| Formula | Case | Theory | Remark | d_Cl-Hf [Å] | Vertical offset Δz from the highest non-H atom of the pre-adsorption surface [Å] |
|---|---|---|---|---|---|
| hydroxyl-covered monoclinic HfO2(-111) with OH densities of 2.3 nm⁻² (terminal) and 2.3 nm⁻² (bridging) | Cl atom (bonded to Hf; one of 2 alike) of intact adsorbed HfCl4, adsorbed at an areal density of 0.76/nm² | r2SCAN+rVV10 | partly dissociated, with a bond stretched by over 18%; at best metastable, as a reacted form is lower; a bond of the surface opens | 2.37 | 2.0 |